First-principles data

tetragonal LaIr₂Ge₂ (No. 139), (001) surface plane by r²SCAN -> work function 2.13 eV
In2GaAlAs4 (I-4) by r²SCAN -> E_form -0.46 eV atom⁻¹
MgRe2N4 (Pbcn) by r²SCAN -> E_form -0.54 eV atom⁻¹
hexagonal BaHfSi₃O₉ (No. 173) by r²SCAN -> shear modulus G 46 GPa, Young's modulus of elasticity 116 GPa